A surface Ta atom (bonded to 10 Ta, and to N of the adsorbate; 0.1 Å above the adsorbate-free surface's top heavy atom) beside intact adsorbed pyridine on adsorbate-free Ta(110) (surface coverage 0.81 nm⁻²) was studied in r²SCAN on r²SCAN+rVV10 geometries, where its Bader charge of Ta (ground state) equals 0.48 e and its Bader charge of Ta (with the core hole, counting its charge) equals -0.26 e.
Within r²SCAN on r²SCAN+rVV10 geometries, a surface Ta atom (bonded to 5 N, and to N of the adsorbate; 0.5 Å below the adsorbate-free surface's top heavy atom; one of 3 alike) beside intact adsorbed Hf(NEtMe)4 on bare cubic TaN(100), distorted (coverage 0.65 per nm²) (remark: the thin slab distorts; the surface is metastable, as it has a lower form) is found to have a Bader charge of Ta (ground state) of 1.85 e, a Bader charge of Ta (with the core hole, counting its charge) of 1.34 e and a range of the initial-state Ta 4f7/2 shifts over the like atoms (highest less lowest) of 0.25 eV.